Calculated properties

We ran GGA-PBEsol on the band of the bend of OH bonded to two Al (the highest in wavenumber of 3 such; one mode per cell) at the reacting site before the step O-H* + SiPh(OMe)3 → O-SiPh(OMe)2* + MeOH on hydroxylated α-Al2O3(0001) surface with 15.3 bridging OH groups per nm² (1.4 nm² cell) (remark: such values missed their lab check in r2SCAN+rVV10) and found that its harm. freq. is 913 cm-1. We ran r2SCAN+rVV10 on the reaction Si-N + CH3OH → Si-OCH3 + H-N of one molecule with one Si-N bond in amorphous Si2N2O (at one 1.69 Å bond picked as typical, with the attacked Si bonded to 1 O and 3 N, and the leaving N to 3 Si at angles of 90° and 156° to the bond) (remark: not checked against measurements; a learned potential made the glass; other bonds change too) and found that its pre-reaction complex (PRC) formation energy from the free gas molecule and the empty glass host is 1.48 eV. We ran LDA on Ge/Sn co-substituted Pca2₁ ZrO2 (Ge on 3.12% of cation sites, Sn on 3.12% of cation sites) (stress-free, one quasi-random Zr30GeSnO64 cell, single domain, axis 1 the long one and 3 along the polarization as counted from fluorite) (remark: not checked against measurements) and found that its d33 is -3.6 pm/V, its d31 is -2.5 pm/V, its d32 is -2.9 pm/V, its d15 is -3.1 pm/V, its d24 is 9.8 pm/V and its clamped-film piezoelectric coefficient d33,f along c is -5.35 pm/V. When cleavage fracture along a (111) sheet of Fe_i defects in Si in Fd-3m (1.95 Fe per nm² or 1 per 4 primitive cells of the plane, neutral cell, cut between atomic planes 2.36 Å apart) is calculated with r²SCAN, the largest site magnetic moment with the two halves pulled rigidly apart by 0.25 Å is 2.05 μB, the largest site magnetic moment with the two halves pulled rigidly apart by 0.45 Å is 2.16 μB, the largest site magnetic moment with the two halves pulled rigidly apart by 0.53 Å is 2.21 μB, the largest site magnetic moment with the two halves pulled rigidly apart by 0.65 Å is 2.29 μB, the largest site magnetic moment with the two halves pulled rigidly apart by 0.9 Å is 2.48 μB and the largest site magnetic moment with the two halves pulled rigidly apart by 1.4 Å is 2.86 μB. When a free-standing (010) film of 10 cation layers cut from β (C2/m) Ga2O3 (indexed on a 12.2 × 3.0 × 5.8 Å cell, with 2 × (3 O replaced by 2 N) on each face per 69 Å² cell) is calculated with r2SCAN+rVV10 (remark: not checked against measurements; it may have no barrier to the lower form; only metastable), the mean Bader charge of the cations in cation layer 1 from the higher-vacuum-level face is 1.70 e, the mean Bader charge of the cations in cation layer 2 from the higher-vacuum-level face is 1.80 e, the mean Bader charge of the cations in cation layer 3 from the higher-vacuum-level face is 1.90 e, the mean Bader charge of the cations in cation layer 4 from the higher-vacuum-level face is 1.96 e, the mean Bader charge of the cations in cation layer 5 from the higher-vacuum-level face is 1.96 e and the mean Bader charge of the cations in cation layer 6 from the higher-vacuum-level face is 1.96 e. When the O interstitial near the interfaces of a Hf0.5Zr0.5O2/SiO2/Si(001) gate stack (0.7 Å into the amorphous SiO2 from interface 2, the first interface of SiO2 with Hf0.5Zr0.5O2, bonded to 1 Hf + 2 Zr at charge 0, bonded to 1 Hf + 2 Si at charge -2) is calculated with HSE (remark: one site in one model; one charge is only metastable; its depth differs with its charge; this method missed its lab check; includes rebonding), the mass-weighted displacement ΔQ between charge states -1 and -2 is 18.0 amu^½ Å. When near-interface oxygen vacancy in a-La2O3/a-SiO2 (4.9 Å into the amorphous La2O3 from interface 2, at a site bonded to 4 La) is calculated with HSE (remark: one site in one model; the glass itself may hold the carrier; the defect moves or rebonds away from this site; a lower structure may be missing; this method missed its lab check; includes rebonding), the Franck–Condon (vertical) transition level from charge +1 to +2, above Ev of a-La2O3 is 2.42 eV and the mass-weighted displacement ΔQ between charge states +2 and +1 is 16.2 amu^½ Å. We ran HSE06 on r2SCAN geometries on a Ga atom (bonded to 4 O; 3.18 Å from the defect) at interstitial H (charge -1; as H on metal; nearest metals Ga at 1.6 Å, Zn at 1.8 Å, Ga at 2.9 Å, Ga at 3.2 Å and Zn at 3.2 Å) in amorphous gallium zinc oxide with an atomic Ga:Zn ratio of 2:1 (remark: such values missed their lab check; a learned potential made the glass; usually not the lowest form at this charge) and found that its C_Q(⁷¹Ga) is 12.4 MHz. We ran r2SCAN+rVV10 on MgO in the rock-salt structure with Be occupying 6 of the 16 Mg sites in the cell (one quasi-random cell, stress-free, space group P1, pseudocubic axes a ≤ b ≤ c) (remark: not checked against measurements; the rock-salt cell is probably only metastable; the rock-salt cell is far from its ideal form; includes local shifts around the defects) and found that its avg. Mg polar shift ∥ a is 0.001 Å, its average polar displacement of Mg along c is 0.056 Å and its ionic contribution to the polarization based on formal charges is 18.1 μC/cm². We ran r2SCAN+rVV10 on the reaction Si-O + CH3OH → Si-OCH3 + H-O of one molecule with one Si-O bond in Zn2SiO4 with an amorphous structure (at one 1.66 Å bond picked for a low transition state and for a low product, with the attacked Si bonded to 4 O, and the leaving O to 1 Si and 2 Zn at angles of 125° and 130° to the bond) (remark: a learned potential made the glass; other bonds change too; the highest of 2 saddles) and found that its ZPE correction to the TS energy (relative to the gas-phase molecule and the empty glass) is 0.02 eV. When a 6-layer stack of WS2 in AbA BcB CaC AbA BcB AbA stacking (sites lettered from the bottom, anions in capitals) is calculated with LDA (remark: not checked against measurements), the E_VBM − E_vac (top side) is -5.257 eV and the energy of the conduction band bottom with the top-side vacuum level set to zero is -4.424 eV. We ran BEEF-vdW on rescaled rev-vdW-DF2 geometries on migration of the F atom deeper into Ru at its (10-10) surface (1.4 F atoms/nm², from its most stable site up to 2.15 Å deep to that 2.15 to 4.3 Å deep) (remark: not checked against measurements; a host atom moved far off its site) and found that its overall activation energy (no ZPE) is 2.38 eV. When an O vacancy with one H inside, in amorphous InMgO (cation ratio In:Mg = 5:1) (charge -1, with H bonded to In at 1.85 Å, Mg at 2.15 Å, In at 2.19 Å, and 2.37 Å from the nearest O) is calculated with r²SCAN (remark: a learned potential made the glass; this method's wavenumbers just missed their lab check), the highest harmonic vibrational frequency of H is 1434 cm-1 and the Bader charge of H is -0.54 e. When gaseous GeMe3(OH) (name: hydroxytrimethylgermane) is calculated with binary-encounter-Bethe (BEB) theory on Hartree-Fock orbitals with an ωB97M-V threshold (remark: this method missed its lab check), the total electron-impact ionization cross section at the peak is 13.6 Å². We ran r2SCAN ΔSCF on r2SCAN+rVV10 geometries on an O atom (in C5HF6O2; bonded to C, and to Cu of the surface; one of 2 alike) of reacted hexafluoroacetylacetone (enol) (split into C5HF6O2 (on Cu) and H (on O)) on bare Cu2O(111) (coverage 0.81 per nm²) (remark: not checked against measurements; another termination may be more stable; the surface is metastable, as it has a lower form; includes a rearrangement of the slab; other products may be lower) and found that its initial-state part of the O 1s shift (relative to O bonded to C in gaseous Hhfac) is 0.53 eV. When thermal (plasma-free) ALD of Mo on Mo(110), Mo(C6H6)2 + H2O2 chemistry (doses: 10 Pa for 2 s then 100 Pa for 10 s, with 5 s purges) is calculated with a mean-field microkinetic model on rev-vdW-DF2 (worse than guessing on published processes) (remark: this model missed its lab check; the model has no sink for the precursor's carbon, so any that stays limits growth; saturation is unsure, as dense layers rebuild the surface; unlimited, CVD-like growth from an endless supply of gas, with solid C favoured; the precursor alone deposits more if its residues can form a compound), the net growth per cycle (GPC) of Mo at 400 °C is 54 atoms/nm². When an In atom (bonded to 6 O; 3.69 Å from the defect) at interstitial H (charge -1; as H on metal; nearest metals Zn at 1.6 Å, Zn at 1.7 Å, Zn at 2.0 Å, Zn at 2.6 Å and Zn at 3.4 Å) in amorphous indium zinc oxide with an atomic In:Zn ratio of 1:3 is calculated with HSE06 on r2SCAN geometries (remark: such values missed their lab check, which had only other elements; a learned potential made the glass; usually not the lowest form at this charge), the ¹¹⁵In NMR quadrupolar coupling parameter C_Q is -241 MHz. We ran a mean-field microkinetic model on RPBE//rev-vdW-DF2 (worse than guessing on published processes) on thermal ALD of CuAl on Al/Cu-terminated η2-CuAl(001) (axes b < c < a) from [CuI]3, then Al(CH3)3 (doses: 10 Pa for 2 s then 100 Pa for 10 s, with 5 s purges) (remark: this model missed its lab check; growth may be false or begin too cold, as the functionals may put it too far downhill; growth from the precursor alone may be false; saturation is unsure, as dense layers rebuild the surface; unlimited, CVD-like growth from an endless supply of gas, off the film's composition, with solid C favoured; not yet steady) and found that its net growth per cycle (GPC) of Al at 400 °C is 3.3 atoms/nm² and its net growth per cycle (GPC) of Cu at 400 °C is 17 atoms/nm². When Si2Cl6* dissociation to 2 SiCl3* on Si-terminated C54-phase TiSi2(111) with a N(CH3)2 coverage of 3.7 nm⁻² (1.36 nm² cell) is calculated with harmonic transition-state theory on RPBE//rev-vdW-DF2 (remark: only an estimate, as no saddle converged; may be too fast, as any rise to the separated fragments isn't counted; the reactant is unbound in this method, so this means little), the log10 of the forward rate constant in s⁻¹ at 200 °C is -10.1, the log10 of the forward rate constant in s⁻¹ at 300 °C is -5.7 and the log10 of the forward rate constant in s⁻¹ at 400 °C is -2.7. When Si-doped InGaZnO4 (R3m, 4% of Ga sites, 4.9×10²⁰ cm⁻³) (crystal with Ga and Zn in separate layers, periodic array of neutral dopants, at the undoped r2SCAN lattice, no spin-orbit coupling) is calculated with r²SCAN (remark: not checked against measurements), the doping-induced valence band edge shift (aligned at the host cores) is -0.019 eV, the unfolded spectral weight of the valence band maximum is 96 %, the percentage contribution of silicon to the valence band maximum (VBM) is 0.0 %, the dopant-induced CB edge shift (host-core reference) is -0.028 eV, the unfolded weight at the conduction band edge Ec is 100 % and the percentage contribution of silicon to the conduction band minimum (CBM) is 0.5 %. We ran optB86b-vdW on r2SCAN geometries on V_Ru migration in RuSi in Pm-3m (self-diffusion, rich limits set by the pure elements or spontaneous vacancies, ignoring other compounds) (remark: the same calculation in r2SCAN missed its lab check; sensitive to the numerical settings; diffusion in real samples may be far faster) and found that its Ru-rich activation energy for diffusion via equilibrium vacancies is 5.06 eV and its Si-rich activation energy for diffusion via equilibrium vacancies is 4.46 eV. When the gas-phase dissociation SeH(OSiMe3)⁻ → Se(OSiMe3)⁻ + H is calculated with ωB97M-V//ωB97X-D3(BJ) (remark: not checked against measurements), the 0 K dissociation energy is 1.88 eV. When Re migration by the vacancy mechanism in theta-TaN in P-6m2 (path: the lowest for long-range travel within one plane, on Ta's site, paired with a vacancy of Ta) is calculated with GGA-PBEsol (remark: not checked against measurements), the migration barrier is 3.71 eV. We ran r²SCAN on He migration by the interstitial mechanism in RhSi in Pnma (on the way He takes a site of Si and pushes that atom out, at the highest saddle for diffusion along [010], He next to 4 Si and 5 Rh, host Si displaced off the lattice sites) (remark: rough, from a coarse k-mesh) and found that its trace of the relaxation volume tensor is 9.9 Å³. We ran HSE on Co at the Al position in wurtzite AlN (charge 0, spin 2, about Cs symmetry, nucleus: Al with 4 N at 1.88 to 1.90 Å, 3.12 Å from the atom with the most spin, mean of 2 alike) (remark: the isotropic part lacks core polarization) and found that its isotropic component of the aluminum-27 hyperfine interaction is 1.28 MHz and its ²⁷Al anisotropic hyperfine constant b (A∥ = a + 2b) is 0.65 MHz. We ran PBEsol on HSE06 geometries on a Nb–F defect pair (Nb_Zr–F_i) in monoclinic ZrO2 in P21/c (charge -1, spin 1/2, about C1 symmetry, nucleus: Zr with 7 O at 2.06 to 2.24 Å, 3.42 Å from the atom with the most spin) (remark: hardly checked against measurements for such a metal; the isotropic part lacks core polarization) and found that its Zr-91 spin-dipolar hyperfine constant A_dip (A∥ = A_iso + 2A_dip) is 0.66 MHz. We ran rev-vdW-DF2 on S_Te defect in a free-standing 2H-WTe2 monolayer (remark: not checked against measurements) and found that its formation energy of the neutral defect with α-S and solid Te as references is -1.15 eV. We ran ωB97M-V/SMD//B3LYP-D4 on Si(OH)3–OSi(OSiH3)3 + H2O (aqueous Si–O cleavage assisted by H3PO4, SiO2 cluster model) (3 further explicit waters, etchant at 1 mol/L, associative path) (remark: this method missed its lab check; the change with temperature is unreliable) and found that its effective activation Gibbs energy at 80 °C (maximum rise above the lowest preceding minimum, reactants included) is 80.8 kJ/mol, its log10(k_Eyring/s⁻¹) per bond at 80 °C with 1 mol/L etchant is 0.9, its effective activation Gibbs energy at 160 °C (maximum rise above the lowest preceding minimum, reactants included) is 99.3 kJ/mol and its log10(k_Eyring/s⁻¹) per bond at 160 °C with 1 mol/L etchant is 1.0. When a free-standing (111) slab of monoclinic (P21/c) HfO2 with 6 cation layers (bare, doped with 2 Gd for Hf and 1 O vacancy per 49 Å² cell, dopants in the middle layers) is calculated with one-shot HSE06 on r2SCAN+rVV10 orbitals and geometries (remark: not checked against measurements), the solution energy relative to bixbyite Gd2O3 and monoclinic HfO2 is 0.702 eV per Gd. When missing O atom with 2 H atoms added, near the boundary of amorphous HfO2 on amorphous Al2O3 (0.1 Å into the amorphous Al2O3 from interface 1) is calculated with HISS (remark: one site in one model; the passivant doesn't stay bonded at the defect; includes a wider rearrangement of the stack; the same calculation in HSE06 missed its lab check), the trap energy ET − EV for the +4/+2 transition, with respect to the a-HfO2 valence band is 3.76 eV. When MoTe2 (2H polytype, P63/mmc) containing 4.1×10²⁰ Br atoms per cm³ on 1.56% of its Te lattice sites (bulk layered crystal, periodic array of neutral dopants, at the undoped r2SCAN+rVV10 lattice, site symmetry 3m, no spin-orbit coupling) is calculated with LAK on r2SCAN+rVV10 geometries (remark: not checked against measurements; another form is close in energy, and other methods may prefer it), the total magnetization per dopant atom is 0.30 μB, the μ(Br) is 0.00 μB and the magnetic moment on the ligands of Br is 0.32 μB. When the gas-phase protolysis TaH2Cp2F + HF → TaHCp2F2 + H2 is calculated with PBE0-D3(BJ)//ωB97X-D3(BJ) (remark: the same calculation in ωB97M-V missed its lab check on activation energies), the ΔH‡ (298 K, singlet path, vs. separated reactants) is 47.3 kJ/mol.